r2SCAN predicts that Ti12SnSb3 (Pmmm) has a G of 62.3 GPa, a Young's modulus of 159 GPa, a Poisson's ratio ν of 0.28, a crystal density of 6.12 g/cm³, a bulk modulus B of 119 GPa and a universal anisotropy index (5G_V/GR + KV/KR − 6) of 0.14. HSE06 predicts that FeZr6Br14 (Cmce) has a calculated minimum direct energy gap of 2.20 eV and a calculated band-gap energy (incl. SOC) of 2.12 eV. r2SCAN predicts that YPt7Si2 (I4/mmm) has a ρλ product along the least favorable axis of 23.4 ×10⁻¹⁶ Ω m². r2SCAN+U predicts that Er2V2O7 (Fd-3m) has a non-4f contribution to the total magnetic moment of 2 μB per formula unit and a magnetization excluding 4f moments of 0.19 T. r2SCAN gives NaCr5S8 (Cm) a ΔE_hull of 12 meV atom⁻¹, an energy of cohesion of 4.11 eV/atom and a crystal density of 3.47 g/cm³. r2SCAN+U shifted to the HSE06 gap predicts that La2MgCrO6 (P-1) has a calculated absorption edge offset above Eg of 0.72 eV, an E_onset (direct absorption, α = 10/μm) of 3.49 eV, a direct absorption coefficient at 589 nm of 0.00 per μm and a η_max of an ideal 0.5 μm thick solar cell (direct transitions only) of 6.7 %. r2SCAN+rVV10 predicts that C5H11KO8S (P21) has an elastic constant C46 of 1.1 GPa. r2SCAN gives Hf2ZrIr3 (Cmmm) a N(EF) with SOC of 0.66 per eV per atom and a cohesion energy calculated with SO coupling of 7.06 eV/atom.